DFT results

gamma-CuTi-type AgZr(0 0 1) surface, 13.1 Å slab by DFT (LDA) -> work function 4.17 eV
W$_5$Mo intermetallic (Cmmm), (0 1 0) facet, 8.9 Å slab by optB88-vdW -> work function 5.05 eV
CoNiGeSi, (001) film, about 9 Å thick (on the ordered crystal's own axes), with Ru for the outermost Co by DFT (PBEsol) -> work function 4.50 eV
tungsten molybdenum rhenium sulfide (W$_2$MoReS$_8$), 2D form by DFT (r2SCAN) -> work function 4.09 eV
NiAl intermetallic, (110)-oriented slab, ~14 Å thick, outermost Al replaced by Ti by DFT (PBE) -> work function 4.11 eV
trigonal Te (P3121), (10-11) surface, 5.3 Å film by DFT (r2SCAN) -> work function 5.21 eV; vs experiment: Te (P3121): work function 4.7 eV (polycrystal, preferred literature value)
zirconium telluride (ZrTe$_2$) (P$\bar{3}$m1), 2D form, layer count 3 by rSCAN -> work function 5.05 eV
Ni$_2$GeSi(0 1 0) surface (Pmc2$_1$), 11.5 Å slab by DFT (PBEsol) -> work function 4.42 eV